Simulation summary

Compound & Space group & Method & Remark & Result \\
\hline
Ga$_2$Sc$_2$BN$_5$ & Imm2, orthorhombic & MACE-MPA-0 (machine-learned potential) & - & wavenumber of the lowest-lying optical phonon at the Brillouin zone centre (negative if imaginary) -395.0 cm-1 \\
Ge$_2$SSe$_3$ & Cm, monoclinic & QSGW & - & computed bandgap energy 3.1 eV \\
SrNi4O8 & R-3m & MACE-MPA-0 (machine-learned potential) & doubtful: the cell is unstable against strain in DFT & elastic stiffness constant C$_{44}$ 36.81 GPa; Poisson's ratio (Voigt–Reuss–Hill average) 0.321; longitudinal wave velocity of the polycrystalline aggregate 6.809 km s⁻¹; polycrystalline shear wave velocity 3.499 km s⁻¹; Debye temperature from elastic constants 498.4 K \\
barium zirconium sulfide (BaZrS$_3$) & R$\bar{3}$c, rhombohedral & MACE-MPA-0 (machine-learned potential) & - & average volume per atom 25 Å³ per atom \\